First-principles data

We ran DD-PBE0 on HSE06 geometries on substitutional In complexed with substitutional Al in c-silicon (charge -1, spin 1/2, about C3v symmetry, nucleus: Si with 4 Si at 2.35 to 2.36 Å, 7.92 Å from the atom with the most spin, mean of 3 alike) (remark: the isotropic part lacks core polarization) and found that its isotropic ²⁹Si hyperfine coupling a is -10.1 MHz and its axial ²⁹Si hyperfine coupling b (A∥ = a + 2b) is -1.69 MHz.